Calculated properties

* InAlS$_2$ (C2/c), hole carriers: r²SCAN + SOC (remark: The undoped crystal's own electrons and holes change the coefficient by 10 μV/K or more up to 10¹⁸ per cm³ at 600 K and up to 10¹⁹ at 900 K, and the second set's often at heavier doping and lower temperature too. Those values hang on the gap, and on giving electrons and holes the same relaxation time. r2SCAN usually makes a gap too narrow. HSE06 gives these bands a gap of 0.92 eV) highest power factor over relaxation time (300 K) 29 ×10¹⁰ W/(m K² s), highest power factor over relaxation time (600 K) 60 ×10¹⁰ W/(m K² s), highest power factor over relaxation time (900 K) 80 ×10¹⁰ W/(m K² s)
* spinel MgSc2Se4 (Fd-3m), electrons: r²SCAN + SOC highest power factor over relaxation time (with a coefficient of at least 100 microvolt per K, 300 K) 2.8 ×10¹⁰ W/(m K² s), highest power factor over relaxation time (with a coefficient of at least 100 microvolt per K, 600 K) 25 ×10¹⁰ W/(m K² s)